First-principles data

DFT-PBEsol run on CrP2, (100)-oriented slab, ca. 7 Å thick finished: lattice parameter a = 2.973 angstrom, b lattice parameter = 7.004 angstrom, ⟨d_NN⟩ = 2.297 angstrom, distance between the outermost atomic planes = 5.325 angstrom
MS0 run on ClInK6Te4 (P6_3mc), I atom occupying a Te lattice site (4-fold site), 1 of 8 replaced finished: total spin magnetic moment of the cell = 1 μ_B, maximum local spin moment = 0.242 μ_B
optB88-vdW run on GaGe2Si13W8 (Imm2), distant pair (remark: doubtful: it includes the strain energy of another functional's geometry) finished: E(pair) − E(isolated defects) = 0.271 eV
optB88-vdW run on Cu5Al4 (I4/mmm), Pd substituting for Cu (next to 4 Al and 8 Cu), 1 in 15 finished: average DOS within approximately ±0.4 eV of the Fermi level = 0.268 states/eV per atom
DFT-PBEsol run on AuNa3O2 (100) surface (P4_2/mnm), 4.8 Å slab finished: ionization energy = 3.2 eV
r2SCAN+rVV10 run on CaGeMg (P4/nmm) finished: calculated minimum direct energy gap = 0.375 eV
DFT (LDA) run on C2N3Nb2Ta3 (P3m1), Zr atom occupying a Ta lattice site (site 1 of 3), 1 of 12 replaced finished: average DOS within approximately ±0.4 eV of the Fermi level = 0.464 states/eV per atom
DFT-HSE06 run on HfSi2TaW2 (110) surface (Fmm2), 8.7 Å slab finished: calculated E_gap = 0.0 eV